{"compound": "NdPO4(001) deposited on HfGeO4(112)", "method": "r2SCAN+rVV10 with HSE06 band edges", "remark": "4f levels left out", "valence-band edge of NdPO4 above that of HfGeO4 [eV]": -0.661, "conduction-band edge of NdPO4 above that of HfGeO4 [eV]": 0.611}
{"compound": "NiTe2(0001) deposited on BiS2(10-1)", "method": "r2SCAN+rVV10 with HSE06 band edges", "remark": "this method failed a lab check: a barrier's change between two metals on one substrate", "hole Schottky barrier [eV]": 0.923}
{"compound": "I41/amd Sn(100) on P63/mmc V2GaC(10-10)", "method": "r2SCAN+rVV10", "W_sep [J m⁻²]": 1.46, "minimum interfacial distance [Å]": 2.34, "ΔΦ (Sn relative to V2GaC) [eV]": -0.310}
{"compound": "Gd2Ti2O7(110)/SiO2(100) (I-42d)", "method": "r2SCAN+rVV10", "minimum interfacial distance [Å]": 1.64}
{"compound": "Sc2S3(001)/Ba2BiSbO6(01-12)", "method": "r2SCAN+rVV10", "minimum interfacial distance [Å]": 1.97}
{"compound": "PtS(101) deposited on Cs2TeBr6(100)", "method": "r2SCAN+rVV10 with HSE06 band edges", "valence-band edge of PtS above that of Cs2TeBr6 [eV]": 1.39, "conduction-band edge of PtS above that of Cs2TeBr6 [eV]": 0.516}
{"compound": "cubic ZnS(110) deposited on SiSe2(110)", "method": "r2SCAN+rVV10 with HSE06 band edges", "valence-band edge of ZnS above that of SiSe2 [eV]": -0.0171, "conduction-band edge of ZnS above that of SiSe2 [eV]": 0.730}
{"compound": "Al0.8125Ga0.1875As0.5P0.5/Al0.375Ga0.625As0.25P0.75 heterojunction grown on AlAs0.9375P0.0625(110)", "method": "HSE06 + spin-orbit coupling", "conduction-band edge of Al0.375Ga0.625As0.25P0.75 above that of Al0.8125Ga0.1875As0.5P0.5 [eV]": 0.150, "valence-band edge of Al0.8125Ga0.1875As0.5P0.5 above that of Al0.375Ga0.625As0.25P0.75 [eV]": -0.198, "calculated bandgap of Al0.8125Ga0.1875As0.5P0.5 [eV]": 1.99, "calculated bandgap of Al0.375Ga0.625As0.25P0.75 [eV]": 1.95}